First-principles data

Crystal, Space group, Theory, Remark, "Mixing enthalpy (reference states: Ta and In, both in space group Im-3m) [meV/atom]"
cubic In1 Ta3, "Fm-3m, #225", revPBE, doubtful: it includes the strain energy of another functional's geometry, 244.7